DFT results

Q: What does optB88-vdW//r2SCAN+rVV10 give for the reaction OH* + ethanedithiol → C2H5S2* + H2O (ethanedithiol = 1,2-ethanedithiol) on amorphous SiO2 with 4.1 OH per nm² (1.45 nm² cell) (remark: r2SCAN+rVV10 missed its lab check on barriers; one patch of a glass that a learned potential made; the slab has a lower form)?
A: The energy barrier with respect to the adsorbed state is 1.73 eV and the transition-state energy relative to the separated reactants is 0.65 eV.

Q: What does r2SCAN+rVV10 give for the etch step (*Ge)2(*GeH)SiH + HCl(g) → (*Ge)2SiHCl + *GeH2 (HCl breaking the Si-Ge dimer bond; Ge in place of three of the site's Si neighbours) on Si(100)-(2×1), with one H on each dimer atom (1.18 nm² cell) (remark: this method missed its lab check on barriers)?
A: The reaction barrier with respect to the adsorbed reactant is 1.31 eV, the transition-state energy relative to the separated reactants is 1.18 eV, the activation energy of the reverse reaction is 2.01 eV and the overall activation energy, taken as the largest climb from any state to a later one is 1.31 eV.